Relaxed structures from a DFT study of Ca on Al's site next to Ca on Al's site in Al2O3 (R-3c)

They can include metastable forms, forms that only their symmetry keeps from distorting, and reference structures, such as a clean host or a free molecule. Many lattices were held, and may come from another functional. Learned potentials proposed many of the starting structures, and made any amorphous part.

A supercell with the defect (74 Al, 2 Ca and 114 O atoms, charge -1, net moment 1 μB), relaxed in HSE06:
190
Lattice="4.7596 10.9917 -4.3321 7.1393 -9.6178 -4.3321 -11.8989 -1.374 -4.3321" pbc="T T T"
Al -0.01 0 -11.075
Al -0.012 -2.737 -10.575
Al -2.383 1.364 -10.594
Al 2.365 1.374 -10.589
O -0.918 -4.13 -9.765
O 1.651 -2.862 -9.751
O -3.103 -2.85 -9.754
O 4.027 -1.265 -9.751
O -0.733 -1.246 -9.76
O -3.316 0.001 -9.775
O 1.455 0.001 -9.758
O 6.211 0.002 -9.762
O -0.717 1.287 -9.793
O -3.109 2.862 -9.771
O -0.931 4.124 -9.757
O -3.11 -5.367 -9.743
O 4.011 1.258 -9.739
O 1.645 2.85 -9.748
O -3.126 5.37 -9.746
Al -4.747 -5.472 -8.883
Al -0.015 -5.483 -8.9
Al 2.374 -1.37 -8.902
Al 7.134 -1.366 -8.903
Al -4.761 2.747 -8.932
Al 4.729 2.748 -8.886
Al -0.005 2.752 -8.916
Al -2.412 6.861 -8.903
Al -2.386 -1.361 -8.827
Al -4.763 -8.221 -8.417
Al -2.374 -4.098 -8.419
Al 2.379 -4.122 -8.426
Al -4.768 0.005 -8.443
Al -0.006 0.011 -8.438
Al 4.755 0.01 -8.424
Al 9.534 -0.006 -8.422
Al -2.391 4.134 -8.439
Al 2.364 4.103 -8.419
Al -4.778 8.242 -8.418
O -3.919 -1.39 -7.66
O -1.659 -0.006 -7.688
O -3.858 -9.618 -7.604
O -6.416 -8.359 -7.605
O -1.688 -8.354 -7.576
O -4.032 -6.756 -7.564
O 0.664 -6.732 -7.566
O -6.219 -5.497 -7.58
O -1.483 -5.485 -7.571
O 3.311 -5.504 -7.593
O -4.041 -4.242 -7.586
O 0.735 -4.239 -7.587
O 5.488 -4.112 -7.597
O -1.595 -2.661 -7.645
O -6.421 -2.63 -7.582
O 3.118 -2.632 -7.595
O 7.875 -2.615 -7.582
O 0.944 -1.368 -7.6
O 10.44 -1.378 -7.576
O 5.691 -1.342 -7.586
O -6.421 -0.095 -7.587
O 3.118 -0.114 -7.585
O 7.874 -0.097 -7.608
O -4.056 1.528 -7.645
O 0.752 1.493 -7.612
O 5.478 1.49 -7.582
O 10.245 1.491 -7.606
O 3.297 2.744 -7.576
O 8.063 2.745 -7.6
O -6.248 2.753 -7.59
O -1.448 2.784 -7.609
O -4.053 4.029 -7.608
O 0.727 4.003 -7.575
O 5.473 4.016 -7.565
O -6.416 5.606 -7.584
O -1.668 5.604 -7.574
O 3.1 5.577 -7.571
O -3.844 6.873 -7.577
O -6.415 8.127 -7.573
O -1.662 8.126 -7.577
O -4.064 9.723 -7.574
O 0.903 6.84 -7.532
Al -4.76 -2.749 -6.755
Al 0.008 -2.745 -6.755
Al -2.359 1.433 -6.795
Al -7.136 -6.874 -6.748
Al -2.398 -6.863 -6.726
Al 2.306 -6.827 -6.713
Al 4.764 -2.699 -6.738
Al 9.521 -2.735 -6.727
Al -7.172 1.376 -6.738
Al 2.386 1.362 -6.742
Al 7.136 1.375 -6.746
Al -4.771 5.498 -6.74
Al -0.015 5.477 -6.727
Al 4.753 5.495 -6.734
Al -2.423 9.595 -6.738
Al -0.033 -5.484 -6.255
Al -7.136 -1.361 -6.264
Al 2.38 -1.397 -6.255
Al -4.824 2.748 -6.307
Al 0.012 2.725 -6.262
Al -9.522 2.78 -6.254
Al 4.756 2.753 -6.254
Al 2.367 6.841 -6.258
Al -2.377 6.868 -6.259
Al 7.134 6.863 -6.257
Al 2.322 -9.591 -6.231
Al -4.774 -5.482 -6.244
Al 4.807 -5.45 -6.235
Al 7.153 -1.358 -6.25
Ca -2.399 -1.274 -5.94
O 4.038 -9.714 -5.479
O 6.384 -8.147 -5.495
O 3.85 -6.883 -5.466
O -3.403 0.535 -5.464
O -0.871 1.314 -5.508
O -3.145 2.714 -5.539
O -0.939 -6.872 -5.407
O -3.125 -5.646 -5.397
O 1.641 -5.617 -5.411
O 6.439 -5.582 -5.358
O -5.579 -4.038 -5.424
O -0.732 -4.018 -5.41
O 4.06 -4.008 -5.408
O -3.456 -2.98 -5.371
O 1.556 -2.826 -5.437
O -8.064 -2.737 -5.407
O 6.226 -2.726 -5.406
O -10.248 -1.493 -5.402
O -5.491 -1.465 -5.42
O -0.412 -1.534 -5.385
O 4.038 -1.483 -5.418
O -7.907 0.115 -5.425
O 1.713 0.121 -5.419
O 6.388 0.125 -5.449
O -10.444 1.38 -5.417
O -5.789 1.42 -5.42
O 3.848 1.386 -5.412
O 1.657 2.638 -5.413
O 6.402 2.645 -5.437
O -7.911 2.656 -5.403
O -5.503 4.235 -5.423
O -0.724 4.241 -5.427
O 4.023 4.234 -5.41
O -3.306 5.493 -5.42
O 1.455 5.49 -5.396
O 6.209 5.492 -5.42
O -0.731 6.766 -5.414
O 4.026 6.751 -5.417
O 6.425 8.338 -5.39
O 1.646 8.351 -5.425
O 3.843 9.581 -5.376
O 1.607 -8.126 -5.346
Al 4.763 -8.244 -4.581
Al -2.386 -4.173 -4.557
Al 2.418 -4.148 -4.571
Al -9.541 -0.009 -4.572
Al 0.078 -0.006 -4.588
Al 4.764 0.005 -4.576
Al 2.379 4.124 -4.564
Al 4.766 8.225 -4.556
Al -4.921 0.064 -4.52
Al -2.342 4.192 -4.534
Al 2.358 -6.889 -4.083
Al -4.779 -2.793 -4.099
Al 0.071 -2.75 -4.088
Al 4.774 -2.746 -4.088
Al -7.205 1.4 -4.085
Al 2.396 1.377 -4.097
Al 0.01 5.518 -4.078
Al 4.75 5.498 -4.093
Ca -2.366 1.391 -3.695
O 3.114 -5.406 -3.265
O -1.649 -2.915 -3.268
O -4.003 -1.238 -3.325
O -1.287 -0.313 -3.265
O -6.342 -0.042 -3.264
O 0.727 1.261 -3.265
O 0.94 -4.14 -3.241
O 3.144 -2.886 -3.229
O 0.86 -1.31 -3.216
O 3.318 0.007 -3.246
O -4.38 1.266 -3.174
O 3.097 2.866 -3.249
O -1.489 3.173 -3.203
O 0.958 4.156 -3.235
O 3.113 5.397 -3.247
Al -2.373 -1.452 -2.397
Al 2.44 -1.392 -2.392
Al 0.059 2.782 -2.387
Al 0.03 -0.08 -1.944
